First-principles data

RPBE gives Cu substituting for Si at the (211) twin boundary in C11b MoSi2 (one solute atom per 0.85 nm²) (remark: not checked against measurements) a solute binding energy at the most stable site relative to a substitutional site in bulk MoSi2, negative if bound of -0.90 eV.